crystal & system & theory & remark & reaction energy ΔE for taking up the ligand [eV] \\
\hline
hexacoordinate site on the (100) face of ScF$_{3}$ & reaction Sc(PMe3)* + PMe3(g) → Sc(PMe3)2* at a top Sc atom (originally bonded to 6 F), surface area of 1.62 nm² per cell & rev-vdW-DF2//r2SCAN+rVV10 & not checked against measurements; a state may be metastable & 0.17 \\
YF3(010) with one added YF3 unit & reaction Y* + F* + SiCl4(g) → YCl* + SiFCl3(g) at the added Y atom (originally bonded to 6 F), 1.66 nm² cell & RPBE//r2SCAN+rVV10 & not checked against measurements & -0.31 \\
m-HfO$_{2}$(-111) fluorinated to 18.3 F per nm² & reaction Hf(OCH3)3* + F* + CH3OH(g) → Hf(OCH3)4* + HF(g) at a top Hf atom (originally bonded to 6 F; already out on the surface, 6.3 Å from its lattice site), for a reconstructed variant of the surface, lateral cell area 1.31 nm² & r2SCAN+rVV10 & not checked against measurements; includes a rearrangement of the surface; the surface has many rebuilt forms, and lower ones may exist; the surface is metastable, as it has a lower form & 0.22 \\
β-ZrF$_{4}$(-111) slab & reaction Zr(NMe2)* + F* + HNMe2(g) → Zr(NMe2)2* + HF(g) at a top Zr atom (originally bonded to 6 F), surface area of 1.80 nm² per cell & rev-vdW-DF2//r2SCAN+rVV10 & not checked against measurements; a state may be metastable & 1.24 \\
amorphous-state HfOF$_{2}$ & reaction Hf* + TMEDA(g) → Hf(TMEDA)* (TMEDA = tetramethylethylenediamine) at a top Hf atom (originally bonded to 6 F), surface area of 1.39 nm² per cell & rev-vdW-DF2//r2SCAN+rVV10 & not checked against measurements; one site of one small amorphous model & -1.86 \\
six-coordinate site of α-AlF$_{3}$(01-12) & reaction Al(NMe2)2* + F* + HNMe2(g) → Al(NMe2)3* + HF(g) at a top Al atom (originally bonded to 6 F), surface area of 1.92 nm² per cell & r2SCAN+rVV10 & not checked against measurements; a state may be metastable & 1.30 \\
clean (0001)-oriented surface of La$_{2}$O$_{3}$ in the hexagonal phase & reaction La(tfac)* + Htfac(g) → La(tfac)2* + H* (on O) (tfac = trifluoroacetylacetonate) at a top La atom (originally bonded to 6 O), surface area of 1.20 nm² per cell & rev-vdW-DF2//r2SCAN+rVV10 & not checked against measurements; crowded by its periodic images & -2.17 \\
pristine amorphous Al$_{2}$O$_{3}$ surface & reaction AlCl3(PMe3)* + PMe3(g) → AlCl3(PMe3)2* at a top Al atom (originally bonded to 3 O), surface area of 1.11 nm² per cell & r2SCAN+rVV10 & not checked against measurements; a state may be metastable; crowded by its periodic images; one patch of a glass that a learned potential made & -0.27 \\